{"compound": "dissociation of adsorbed SiF into adsorbed F and Si on Ir(100)", "method": "rev-vdW-DF2", "remark": "not checked against measurements", "reaction energy with each species adsorbed separately [eV]": 1.69}
{"compound": "the gas-phase protolysis Ti(OH)3F + H2O → Ti(OH)4 + HF", "method": "ωB97M-V//ωB97X-D3(BJ)", "remark": "this method missed its lab check on activation energies; the saddle lies below the separated products", "enthalpy of the singlet transition state relative to the separated reactants at 298 K [kJ/mol]": 30.8}
{"compound": "chd adsorbed on Rh(100)", "system": "chd: 1,3-cyclohexadiene", "method": "rev-vdW-DF2", "remark": "this method missed its lab check", "adsorption energy (negative values indicate binding) [eV]": -2.68, "formation energy (reference species: CH4(g), H2(g)) [eV]": 3.87}
{"compound": "chlorinated m-HfO2(-111) with 9.2 Cl/nm²", "system": "reaction Hf* + Cl* + NH3(g) → Hf(NH2)* + HCl(g) at a top Hf atom (originally bonded to 4 O and 3 Cl), lateral cell area of 1.31 nm²", "method": "RPBE//r²SCAN+rVV10", "remark": "not checked against measurements; a state may be metastable; includes the strain of a crowded layer; may include a rearrangement of the surface", "reaction energy of ligand uptake [eV]": -1.54}